Q: What does rVV10 give for a (100) film of K2CdSiTe4 (about 13 Å thick (on the ordered crystal's own axes))?
A: The electron affinity is 4.11 eV.

Task: estimate the DFT (r2SCAN) result for a 2D slab of Br3 In2 P3 Si2 (remark: doubtful).
Answer: electron affinity 4.04 eV

Q: What does DFT (LDA) give for a 2D slab of Mn1 O6 Pd2 (P-31m) (2 ML)?
A: The electron affinity is 6.91 eV.

Task: estimate the DFT-PBEsol result for the Ca1 F1 Se2 Y1(1 0 0) surface (P4/nmm) (slab thickness = 5.9 Å) (remark: doubtful: the cell's symmetry or starting geometry may have kept it from a lower structure).
Answer: electron affinity 4.75 eV